First-principles data

Crystal	Symmetry	System	Method	Remark	Result
Ge(111), with one H on each top Ge atom	-	etch step I(g) → I (on its neighbour Ge), with the surface's Ge-Ge parted (the first reaction of I• near the Ge-Ge back bond of (*Ge)GeI3; once the site has reacted with 2 HI), 1.25 nm² cell	HSE06-D3(BJ)//r²SCAN+rVV10	this method missed its lab check on barriers; a barrierless path may exist; another bond may react more easily; its electronic state is in doubt; semilocal DFT tends to lower or remove radicals' barriers	intrinsic barrier from the adsorbed state 0.26 eV; reverse activation barrier, E$_a$,rev 0.55 eV
MgSiO$_3$ in the amorphous state	-	reaction Mg-O + HCl → Mg-Cl + H-O of one molecule with one Mg-O bond, at one 2.1 Å bond picked as typical, with the attacked Mg bonded to 5 O, and the leaving O to 1 Si and 3 Mg at angles of 89°, 94° and 141° to the bond	PBE0-D3(BJ) on r²SCAN+rVV10 geometries	a learned potential made the glass; the molecule falls apart with no barrier	calculated Γ–Γ gap of the periodic cell in the product configuration 5.91 eV
clean (101)-oriented anatase-type TiO$_2$ surface	-	N atom (bonded to 2 C and Si, and to Ti of the surface; one of 2 alike) of intact adsorbed SiMe2(NMe2)2, coverage 0.86 per nm²	HSE06 ΔSCF on r²SCAN+rVV10 geometries	its lab check passed, but had no case like this	N 1s binding energy (referenced to the vacuum level of the adsorbate-free surface, calibrated to one measured line) 404.72 eV
vacancy-compensated Y-doped Pca2₁ HfO$_2$, Y on 12.5% of cation sites and vacancies on 3.12% of O sites	-	(111) film at +2% biaxial strain, one quasi-random Hf28Y4O62 cell, lowest unconstrained path found for polarization reversal in 32 formula units	HSE06 on r²SCAN+rVV10 geometries	-	calculated energy gap (at the transition state) 5.43 eV
amorphous oxide of Ga and Zn in the atomic ratio 1:1	-	O atom (bonded to 1 Ga and 2 Zn; 2.60 Å from the defect) at interstitial H (charge -1; as H on metal; nearest metals Zn at 1.6 Å, Zn at 2.0 Å, Zn at 3.2 Å, Ga at 3.2 Å and Zn at 3.5 Å)	r2SCAN	such values missed their lab check; a learned potential made the glass; usually not the lowest form at this charge	¹⁷O NMR quadrupolar coupling parameter C_Q 5.31 MHz; asymmetry η$_Q$ of the quadrupole coupling tensor 0.61
amorphous oxide of In and Ga in the atomic ratio 1:1	-	O atom (bonded to 1 In and 2 Ga at 1.85 to 2.14 Å), defect-free, quenched sample 5	r²SCAN with semicore states	such values missed their lab check; a learned potential made the glass	¹⁷O NMR quadrupolar coupling parameter C_Q -5.62 MHz
aqueous-phase process [Hg(H$_2$O)$_6$]²⁺ + C$_{10}$H$_{12}$N$_2$O$_8$⁴⁻ → [Hg(C$_{10}$H$_{12}$N$_2$O$_8$)(H$_2$O)]²⁻ + 5 H$_2$O	-	ligand, in any protonation state: ethylenediaminetetraacetate	LC-ωPBE-D3(BJ)/SMD//B3LYP-D4 with no outer waters	the same calculation in ωB97M-V/SMD missed its lab check; the method's mean absolute error on like measurements is 10.4 log units	log10 K$_{assoc}$ at T = 25 °C 46.6
amorphous In-Ga oxide (In:Ga = 3:1)	-	H atom (of a hydroxyl; nearest O at 1.004 and 1.60 Å; its O has In at 2.24 Å (which has 6 O), In at 2.28 Å (5 O), In at 2.33 Å (6 O)) at interstitial H (charge +1; as a hydroxyl; nearest metals In at 2.6 Å, In at 2.6 Å, In at 2.6 Å, In at 2.8 Å and In at 3.2 Å)	LAK on r²SCAN geometries	such values missed their lab check, which had only other elements; a learned potential made the glass; includes a lasting rearrangement of the glass	²H NMR quadrupolar coupling parameter C_Q 0.178 MHz; asymmetry η$_Q$ of the quadrupole coupling tensor 0.04
CH$_3$CH$_2$CH$_2$CH$_2$* dissociation to CH$_3$CH$_2$CH$_2$CH* + H* on the CoSi$_2$(110) surface exposing both Co and Si	-	-	r²SCAN+rVV10//rev-vdW-DF2	not checked against measurements	reaction energy for separately adsorbed reactants and products -0.14 eV
Be/Ti co-substituted wurtzite AlN with cation-site fractions of 12.5% Be and 12.5% Ti	-	stress-free, one quasi-random Al36Be6Ti6N48 cell	HSE06 on r²SCAN+rVV10 geometries	this method missed its lab check	calculated energy gap (counting any defect levels) 2.91 eV
elementary step (CH₃)₂NNH₂* → CH₃N(CH₂)NH₂* + H* on NH-covered Ru(0001) with 9.8 preadsorbed NH per nm²	-	1.02 nm² cell	harmonic transition-state theory on RPBE//rev-vdW-DF2	the layer rearranges into a higher form than its reference, and a lower one may exist; may be too fast, as any rise to the separated fragments isn't counted	200 °C forward rate constant, log10(k/s⁻¹) -8.1; 300 °C forward rate constant, log10(k/s⁻¹) -4.7; 400 °C forward rate constant, log10(k/s⁻¹) -2.4; base-10 logarithm of the reaction probability per incident gas molecule at 300 °C, if not blocked by the layer -21.8
amorphous HfO$_2$ with 6.7 F/nm²	-	etch step *HfF5 + HF(g) → *HfF5-F + H (on 1 O) (HF splitting its H-F bond), at a site where one Hf atom starts bonded to F at 1.89, F at 2.06, F at 2.09, F at 2.15, F at 2.16, O at 1.96 Å, 1.19 nm² cell	rev-vdW-DF2//r²SCAN+rVV10	not checked against measurements; one patch of a glass that a learned potential made; one site of one small amorphous model; the surface is metastable, as it has a lower form	E$_{ads}$ before reaction (negative = bound) -0.42 eV; reaction energy referenced to the separated reactants -0.44 eV
Ru at the Σ3 (112)[1$\bar{1}$0] twin (coherent, symmetric tilt) in bcc W	-	substituting for W, 8.13 solute atoms per nm²	PBEsol + Landauer transport	the same calculation in r2SCAN missed its lab check on pure metals' clean boundaries; the solute changed the boundary's structure; the functionals differ widely on the added resistance; may not be converged	change in specific resistance relative to the clean grain boundary 0.17 fΩ m²; RA 1.13 fΩ m²; mean electron reflectivity 51.1 %; conductance per area from the Landauer formula 0.4508 ×10¹⁵ S/m²
amorphous oxide of In and Zn in the atomic ratio 2:1	-	O atom (bonded to 4 In at 2.15 to 2.28 Å), defect-free, quenched sample 4	r²SCAN with semicore states	such values missed their lab check; a learned potential made the glass	¹⁷O NMR quadrupolar coupling parameter C_Q 1.67 MHz
Si/Ti-terminated (131) surface of C54-structured TiSi$_2$ containing one Sc-on-Si point defect at a depth of 4.6 Å	-	axes a < b < c	RPBE on rescaled rev-vdW-DF2 geometries	the same calculation in rev-vdW-DF2 missed its lab check on pure metals	substitutional energy of Sc at the Si site (μ_Sc and μ_Si from the pure solids) 1.09 eV
amorphous In–La mixed oxide, In:La = 5:1 in at.%	-	-	r2SCAN	a learned potential made the glass; not checked against measurements	average In–O bond distance 2.185 Å; average La–O bond distance 2.573 Å; average number of nearest neighbors per In atom 5.54; average number of nearest neighbors per La atom 7.52; average number of nearest neighbors per O atom 3.91
hydroxylated α-cristobalite SiO$_2$(101) (single silanols, 4.9 OH/nm²)	-	band of the O-H stretch of hydrogen-bonded OH bonded to Si (one mode per cell) at the reacting site before the step O-HfCl2(OH)* + H2O → O-HfCl(OH)2* + HCl (earlier: HfCl4 binds at O-H and loses Cl as HCl, then H2O replaces the grafted group's Cl with OH, releasing HCl), 1.6 nm² cell	rev-vdW-DF2	not checked against measurements	surface-normal component of the infrared intensity per cell 260 km/mol
Si$_{0.5}$Ge$_{0.5}$(100)-(2×1) with the single dangling bond of every dimer atom passivated by H	-	band of the Hf-Si stretch of Si bonded to three Ge and Hf (mixed with the motion of the slab's own bonds; one mode per cell) at the reacting site after the step Si-H* + HfCl4 → Si-HfCl3* + HCl, 1.2 nm² cell	rev-vdW-DF2	one random arrangement of the alloy; the product may have lower forms; less sure, as it couples to atoms that were held	ω$_{harm}$ 375 cm-1
cluster of 2 Nb atoms on the clean β-Si$_3$N$_4$(0001) surface	-	lowest flat-lying form	r²SCAN+rVV10	the surface is metastable, as it has a lower form; the flat form isn't level	closest Nb···Nb contact within the cluster 2.57 Å; d$_{min}$ to surface N 1.99 Å; Bader net charge on the supported cluster (positive = electron-deficient) 2.20 e; cluster net spin magnetic moment from Hirshfeld analysis 1.8 Bohr magnetons; adhesion energy from a single-point free-cluster reference at the supported geometry (positive if bound) 10.70 eV
gaseous ZnCl(hmds)	-	name: (bis(trimethylsilyl)amido)chlorozinc	binary-encounter-Bethe (BEB) theory on G0W0 levels//ωB97X-D3(BJ)	this method missed its lab check	maximum total ionisation cross section by electron impact 33.7 Å²
ZnO (zinc oxide)	-	rhenium atom occupying a zinc lattice site, charge +3, spin 1, about C3v symmetry, nucleus: Zn with 4 O at 1.90 to 2.23 Å, 3.11 Å from the atom with the most spin, mean of 3 alike	HSE06	-	⁶⁷Zn quadrupolar coupling constant C$_Q$ 44.3 MHz; asymmetry of the EFG tensor 0.32; net unpaired spin inside the atomic Voronoi polyhedron 0.010 electrons; s contribution to the site's PAW-sphere spin magnetisation 0.005 electrons; p-orbital spin population in the atom's PAW sphere 0.003 electrons; N$_d$↑ − N$_d$↓ in the atom's PAW sphere 0.002 electrons
ordered AlSb$_{0.125}$As$_{0.875}$	F$\bar{4}$3m, no. 216	phosphorus interstitial defect, an ordered alloy	HSE06	a lower state may be missing; a charge may not be stable; this method missed its lab check on levels	ZPL energy for electron capture by the +1 charge state 0.85 eV; relaxation energy for electron capture in charge state +1 0.92 eV
amorphous In-Ga-Zn oxide (In:Ga:Zn = 4:2:3)	-	O atom (neighbours Ga at 1.92 Å (which has 4 O), Zn at 1.94 Å (4 O), Ga at 1.98 Å (5 O), In at 2.63 Å (5 O); 3.35 Å from the defect) at an O vacancy (charge 0; the missing O was bonded to 2 In and 1 Ga; nearest metals Ga at 1.4 Å, In at 1.8 Å, In at 2.3 Å, Zn at 2.7 Å and Zn at 3.4 Å), 1 eV broadening, energy scale calibrated to ZnO's measured peak	LAK with a full core hole on r²SCAN geometries	not checked against measurements; a learned potential made the glass	peak absorption cross section at the oxygen K edge (1st peak out of 2) 1.16 Mb; peak absorption cross section at the oxygen K edge (2nd peak out of 2) 0.85 Mb
Al$_2$O$_3$ on gallium-terminated (001) GaSb	-	O atom (bonded to 3 Al at 1.71 to 1.86 Å; 6.0 Å into the amorphous Al2O3 from the interface) in a stack	HSE06	one small model of the interface	q$_{IAO}$(O) in the ground state -0.91 e
rutile GeO2	P42/mnm	Al on Ge's site next to Ga on Ge's site, charge 0, spin 1, about Cs symmetry, nucleus: O with 2 Ge at 1.85 to 1.89 Å and 1 Al at 1.89 Å, 2.68 Å from the atom with the most spin, mean of 2 alike	r²SCAN on HSE06 geometries	in a test radical the isotropic part was over 25% off the all-electron value	¹⁷O hyperfine coupling (A$_{xx}$ + A$_{yy}$ + A$_{zz}$)/3 -2.83 MHz; uniaxial hyperfine constant b of the oxygen-17 nucleus (A∥ = a + 2b) -3.69 MHz
bare monoclinic ZrO2(-111)	-	surface Zr atom (bonded to 7 O, and to O of the adsorbate; 1.4 Å below the adsorbate-free surface's top heavy atom) beside reacted SiMe3(OMe) (split into C3H9Si (on O) and CH3O (on Zr)), coverage 0.75 per nm²	PBEsol ΔSCF on r²SCAN+rVV10 geometries	its lab check passed, but had no case like this; its calibration, in a metal, may not carry over; other products may be lower; less sure for a transition metal in a compound	Zr 3d5/2 binding energy (referenced to the vacuum level of the adsorbate-free surface, calibrated to one measured line) 186.14 eV
a Si vacancy near the interface of Al2O3 on Si(001)	-	3.0 Å into the Si from interface 2, the lower (001) face of Si against Al2O3, at a site bonded to 4 Si	HSE06	one site in one model	net spin moment of the cell at charge +1 1 Bohr magnetons; d$_{min}$(Si–Si) across the vacancy, q = +1 2.74 Å; largest atomic Hirshfeld spin population, on Si, charge state +1 0.51 Bohr magnetons
[Ce(H$_2$PO$_4$)$_2$(H$_2$O)$_7$]2+ in water	-	tricapped trigonal prismatic, singlet, ligand bound by 2 phosphoryl O, protonated at phosphoryl O ×4; ligand, in any protonation state: phosphate	ωB97M-V/SMD//B3LYP-D4 with 12 explicit outer waters	-	combined IAO charge of all outer-sphere H2O molecules 0.76 e
pristine titanium (0001) substrate	-	C atom (in C6H5CoO; bonded to H, 2 C and Co, and to Ti of the surface) of the adsorbed product of the step CoCp(CO)2 → Co(C5H5)(CO)* + CO*, coverage 0.84 per nm²	r²SCAN on r²SCAN+rVV10 geometries	the product may have lower forms	Q$_{Bader}$ of C (ground state) -0.23 e; atoms-in-molecules (AIM) charge on C with the core vacancy present and its charge counted -1.27 e; Bader electrons gained by the adsorbate upon core-hole creation (overestimates the charge transfer) 0.66
the transition state of the gas-phase silylation VCl4 + Si2Cl6 → V(SiCl3)Cl3 + SiCl4	-	doublet path	ωB97X-D3(BJ)	-	r(Si–Cl) for the bond being formed 2.24 Å; Mayer's bond order for the nascent silicon-chlorine bond 0.74
non-crystalline In–Ga–Zn oxide with [In]:[Ga]:[Zn] = 3:2:1	-	In atom (bonded to 5 O at 2.08 to 2.43 Å), defect-free, quenched sample 4	LAK on r²SCAN geometries	such values missed their lab check, which had only other elements; a learned potential made the glass	C_Q (e²qQ/h) of ¹¹⁵In -259 MHz
an α-In2Se3-type monolayer of Ga2SSe2 (S-Ga-Se-Ga-Se from the bottom)	-	the polar form is the one with its fourfold metal below, in the reversed form with its fourfold metal above, on the polar form's lattice	r2SCAN	not checked against measurements	valence band edge E$_v$ relative to the vacuum above the top surface -5.090 eV; conduction-band minimum (CBM) measured from the upper-surface vacuum level -3.427 eV